Computed values

Q: What does PBEsol ΔSCF on r2SCAN+rVV10 geometries give for a C atom (bonded to O and Co) of intact adsorbed Co(CO)3(NO) on pristine Cu(111) (surface concentration Γ = 1.14 nm⁻²) (remark: not checked against measurements)?
A: The core-level C 1s binding-energy shift (relative to C bonded to O and Co in gaseous Co(CO)3(NO), after adding the adsorbate-free surface's work function) is -2.62 eV.

Q: What does PBEsol ΔSCF on r2SCAN+rVV10 geometries give for a C atom (in C3H9Si; bonded to 3 H and Si; one of 3 alike) of reacted SiMe3Cl (split into C3H9Si (on O) and Cl (on Al)) on clean amorphous Al$_{2}$O$_{3}$ (surface concentration Γ = 0.90 nm⁻²) (remark: not checked against measurements; one small patch, and a learned potential made the glass; other products may be lower)?
A: The core-level C 1s binding-energy shift (relative to C bonded to 3 H and Si in gaseous SiMe3Cl) is -0.55 eV.

Task: estimate the r2SCAN ΔSCF on r2SCAN+rVV10 geometries result for a C atom (bonded to 3 H and C; one of 8 alike) of intact adsorbed Ti(OiPr)4 on pristine Ir(111) (surface concentration Γ = 0.63 nm⁻²) (remark: not checked against measurements).
Answer: core-level C 1s binding-energy shift (relative to C bonded to 3 H and C in gaseous Ti(OiPr)4, after adding the adsorbate-free surface's work function) 0.12 eV, initial-state part of the C 1s shift (relative to C bonded to 3 H and C in gaseous Ti(OiPr)4, after adding the adsorbate-free surface's work function) 1.81 eV and final-state (screening) part of the C 1s shift (relative to C bonded to 3 H and C in gaseous Ti(OiPr)4, after adding the adsorbate-free surface's work function) -1.69 eV

Task: estimate the r2SCAN ΔSCF on r2SCAN+rVV10 geometries result for a C atom (in CO; bonded to O, and to 4 W of the surface) of the adsorbed product of the step Co(C5H5)(CO)* → Co(C5H5)* + CO* (earlier: CoCp(CO)2 dissociates at its bond to CO) on bare W(110) (coverage 0.88 per nm²) (remark: not checked against measurements; the product may have lower forms).
Answer: core-level C 1s binding-energy shift (relative to C bonded to O and Co in gaseous CoCp(CO)2, after adding the adsorbate-free surface's work function) -3.19 eV, initial-state part of the C 1s shift (relative to C bonded to O and Co in gaseous CoCp(CO)2, after adding the adsorbate-free surface's work function) 0.30 eV and final-state (screening) part of the C 1s shift (relative to C bonded to O and Co in gaseous CoCp(CO)2, after adding the adsorbate-free surface's work function) -3.49 eV

Q: What does CCSD(T) with a fixed core hole on r2SCAN+rVV10 geometries give for a C atom (bonded to 2 H and N) of gaseous N-methylmethanimine (MeNCH2) (isolated, in vacuum)?
A: The core-level C 1s binding-energy shift (relative to C bonded to 4 H in gaseous CH4) is 1.15 eV.

Q: What does r2SCAN ΔSCF on r2SCAN+rVV10 geometries give for a C atom (in C8H26N4Zr; bonded to 3 H and N; one of 8 alike) of reacted Zr(NMe2)4 (turned into C8H26N4Zr (with H2 from the slab, on O)) on hydroxylated anatase TiO$_{2}$(001) surface (4.7 terminal OH/nm²) (surface concentration Γ = 0.78 nm⁻²) (remark: not checked against measurements; the real surface's full reconstruction is left out; other products may be lower)?
A: The core-level C 1s binding-energy shift (relative to C bonded to 3 H and N in gaseous Zr(NMe2)4, a mean over 8 such atoms) is 0.30 eV, the initial-state part of the C 1s shift (relative to C bonded to 3 H and N in gaseous Zr(NMe2)4, a mean over 8 such atoms) is 1.19 eV and the final-state (screening) part of the C 1s shift (relative to C bonded to 3 H and N in gaseous Zr(NMe2)4, a mean over 8 such atoms) is -0.89 eV.

Task: estimate the r2SCAN ΔSCF on r2SCAN+rVV10 geometries result for a C atom (bonded to H and 2 C, and to Ru of the surface; one of 2 alike) of intact adsorbed NiCp2 on Ru(0001)-(2×2) with 0.25 ML of O in hcp sites (surface concentration Γ = 0.99 nm⁻²) (remark: not checked against measurements; partly dissociated, with a bond stretched by over 18%).
Answer: core-level C 1s binding-energy shift (relative to C bonded to 4 H in gaseous CH4, after adding the adsorbate-free surface's work function) -2.32 eV, initial-state part of the C 1s shift (relative to C bonded to 4 H in gaseous CH4, after adding the adsorbate-free surface's work function) 1.73 eV and final-state (screening) part of the C 1s shift (relative to C bonded to 4 H in gaseous CH4, after adding the adsorbate-free surface's work function) -4.05 eV

Q: What does HSE06 ΔSCF on r2SCAN geometries give for C replacing O paired with Nb replacing Zr in monoclinic ZrO$_{2}$ (charge +3, on the O site with 3 Zr at 2.05 to 2.16 Å, atom: C with 2 O at 1.49 to 1.50 Å, 1 Nb at 2.03 Å and 2 Zr at 2.41 to 2.81 Å, part of the defect) (remark: such values missed their lab check)?
A: The core-level C 1s binding-energy shift (relative to interstitial C at charge +4) is -6.10 eV.

Q: What does PBEsol ΔSCF on r2SCAN+rVV10 geometries give for a C atom (in C8H20N2OTa; bonded to 2 H, N and C; C-N 1.46 Å, C-C 1.52 Å) of the adsorbed product of the step O-Ta(NtBu)(NEt2)2* + H2O → O-Ta(NtBu)(NEt2)(OH)* + HNEt2 (earlier: Ta(NtBu)(NEt2)3 binds at O-H and loses NEt2 as HNEt2) on amorphous Ta$_{2}$O$_{5}$ surface at a coverage of 4.7 OH per nm² (surface concentration Γ = 0.79 nm⁻²) (remark: not checked against measurements; one small patch, and a learned potential made the glass; the surface is metastable, as it has a lower form; the product may have lower forms)?
A: The core-level C 1s binding-energy shift (relative to C bonded to 2 H, N and C in gaseous Ta(NtBu)(NEt2)3, a mean over 6 such atoms) is -0.76 eV.

Q: What does r2SCAN ΔSCF on r2SCAN+rVV10 geometries give for a C atom (bonded to 3 H and N; one of 8 alike) of intact adsorbed Sn(NMe2)4 on dehydrated amorphous SiO$_{2}$ with strained, exposed Si sites and 1.4 free OH/nm² (surface concentration Γ = 0.69 nm⁻²) (remark: not checked against measurements; one small patch, and a learned potential made the glass; the surface is metastable, as it has a lower form)?
A: The core-level C 1s binding-energy shift (relative to C bonded to 3 H and N in gaseous Sn(NMe2)4) is 0.72 eV, the initial-state part of the C 1s shift (relative to C bonded to 3 H and N in gaseous Sn(NMe2)4) is 1.40 eV and the final-state (screening) part of the C 1s shift (relative to C bonded to 3 H and N in gaseous Sn(NMe2)4) is -0.68 eV.

Q: What does r2SCAN ΔSCF on r2SCAN+rVV10 geometries give for a C atom (bonded to H and 2 C, and to Al of the surface; C-C 1.41 to 1.48 Å, C-surface Al 2.31 Å) of adsorbed Pt(MeCp)Me3 (with a ligand detached from its metal) on pristine AlN (10$\bar{1}$0) facet (surface concentration Γ = 1.08 nm⁻²) (remark: not checked against measurements; partly dissociated, with a bond stretched by over 18%)?
A: The core-level C 1s binding-energy shift (relative to C bonded to H, 2 C and Pt in gaseous Pt(MeCp)Me3, 1.42, 1.43 and 2.33 Å from its heavy neighbours) is -0.77 eV, the initial-state part of the C 1s shift (relative to C bonded to H, 2 C and Pt in gaseous Pt(MeCp)Me3, 1.42, 1.43 and 2.33 Å from its heavy neighbours) is 0.47 eV and the final-state (screening) part of the C 1s shift (relative to C bonded to H, 2 C and Pt in gaseous Pt(MeCp)Me3, 1.42, 1.43 and 2.33 Å from its heavy neighbours) is -1.24 eV.

Q: What does HSE06 ΔSCF on r2SCAN+rVV10 geometries give for a C atom (in CH4, which has no bond to the surface; bonded to 4 H) of reacted AlHMe2 (split into CH3Al (on F) and CH4 (with no bond to the surface)) on monoclinic HfO$_{2}$ ($\bar{1}$11) surface after fluorination (18.3 × 10¹⁴ F atoms/cm²) (surface concentration Γ = 0.76 nm⁻²) (remark: not checked against measurements; the surface is metastable, as it has a lower form; other products may be lower)?
A: The core-level C 1s binding-energy shift (relative to C bonded to 3 H and Al in gaseous AlHMe2) is 1.11 eV.

Q: What does r2SCAN ΔSCF on r2SCAN+rVV10 geometries give for a C atom (in C3H8N; bonded to 3 H and N) of reacted Zr(NEtMe)4 (split into C9H24N3Zr (on Mo and O) and C3H8N (on Mo)) on Mo(110), with half a layer of O in threefold hollows (2×1) (coverage 0.55 per nm²) (remark: not checked against measurements; other products may be lower)?
A: The core-level C 1s binding-energy shift (relative to C bonded to 3 H and N in gaseous Zr(NEtMe)4, a mean over 4 such atoms, after adding the adsorbate-free surface's work function) is -0.73 eV, the initial-state part of the C 1s shift (relative to C bonded to 3 H and N in gaseous Zr(NEtMe)4, a mean over 4 such atoms, after adding the adsorbate-free surface's work function) is 1.51 eV and the final-state (screening) part of the C 1s shift (relative to C bonded to 3 H and N in gaseous Zr(NEtMe)4, a mean over 4 such atoms, after adding the adsorbate-free surface's work function) is -2.24 eV.

Q: What does PBEsol ΔSCF on r2SCAN+rVV10 geometries give for a C atom (bonded to H and 2 C, and to Si of the surface) of intact adsorbed pyridine on bare Si(111), with adatoms and rest atoms (2×2) (surface concentration Γ = 0.65 nm⁻²) (remark: not checked against measurements; the real surface's full reconstruction is left out)?
A: The core-level C 1s binding-energy shift (relative to C bonded to H and 2 C in gaseous pyridine, 1.39 and 1.39 Å from its heavy neighbours) is -1.88 eV.

Task: estimate the HSE06 ΔSCF on r2SCAN+rVV10 geometries result for a C atom (bonded to H and 2 C; one of 5 alike) of intact adsorbed aniline on bare In0.5Ga0.5As(110) (coverage 0.69 per nm²) (remark: not checked against measurements; the alloy is an ordered stand-in).
Answer: core-level C 1s binding-energy shift (relative to C bonded to H and 2 C in gaseous aniline, a mean over 5 such atoms) -0.21 eV

Q: What does all-electron r2SCAN ΔSCF on r2SCAN+rVV10 geometries give for a C atom (bonded to 3 H and C; one of 2 alike) of gaseous diethyl sulfide (Et2S) (isolated molecule)?
A: The core-level C 1s binding-energy shift (relative to C bonded to 4 H in gaseous CH4) is -0.16 eV.